Within revM11, CsKSe [P42/mmc] (on the lattice of CsRbSe) is found to have a calculated minimum vertical band gap of 5.976 eV.
trigonal WZrS₂Se₂ [No. 156] was studied in HSE, where its calculated band-gap energy equals 0.00 eV.
orthorhombic CaSO₂ [No. 41] was studied in HSE, where its hole effective mass (harmonic mean over directions) equals 1.377 m_e.
Within r²SCAN+rVV10, orthorhombic W₂Mo₄Co₃Ru [No. 38] (remark: doubtful: the cell and its end members may not have kept one structure) is found to have a ΔH_mix relative to WMo₂Co₂ (I4mm) and WMo₂Ru₂ (I4mm) of -6.869 meV per atom.
Within GGA-PBEsol, Li4NI [R-3m] is found to have a lowest optical phonon frequency at Γ (imaginary shown as negative) of 107.7 cm^-1, a ⟨ε_∞⟩ of 5.050 and a static refractive index n(0) averaged over directions of 2.247.
Within r²SCAN+D4, trigonal ordered GaSb₀.₇₅As₀.₂₅ [No. 156] is found to have a density of states N(E) averaged over approximately E_F ± 0.2 eV of 0.027 states/eV per atom.
trigonal Ba₂ZnF₆ [No. 164] ([0001] axis strained uniaxially by -1.5%) was studied in BLYP, where its calculated minimum vertical band gap equals 6.077 eV.
orthorhombic HfSH₂ [No. 31] (at the lattice parameters of HfSeH₂) was studied in GGA-PBEsol (remark: without LO-TO splitting), where its top zone-centre optical mode equals 1393 cm^-1.